{"compound": "hexagonal GaNiPtSc(11-20)", "space_group": "P-6m2", "system": "10.4 Å film", "method": "HSE06", "density of states within about 0.2 eV of the Fermi level [states/eV per atom]": 0.449}